Crystal & System & Theory & Shortest C(adsorbate)-Cu(surface) bond length [Å] & Largest Δr(C–C) upon adsorption [Å] \\
\hline
benzene adsorbed on bare Cu2O(111) & coverage 0.81 per nm², intact & r2SCAN+rVV10 & 2.12 & 0.024 \\